Calculated properties

amorphous HfO2 with 6.7 OH/nm², reaction OH* + nPrCOOH → C4H7O2* + H2O (nPrCOOH = butanoic acid), 1.19 nm² cell by ωB97M-V//r²SCAN+rVV10 (remark: not checked against measurements; one patch of a glass that a learned potential made; other bonds change too) → reaction energy from the separated reactants to the adsorbed products -1.64 eV, ΔE, separated reactants → separated products -0.57 eV, by-product desorption energy 1.07 eV